When a sheet of InTe is calculated with PBEsol (remark: without LO-TO splitting), the top zone-centre optical mode is 206 cm^-1.